formula; symmetry; case; functional; minimum direct G0W0 band gap (HSE06 starting point) [eV]; Eg^dir − Eg (HSE06+G0W0) [eV]
yttrium iridium tungsten oxide YIrW3O12; #148; start: HSE06; G0W0@HSE06; 4.81; 0.02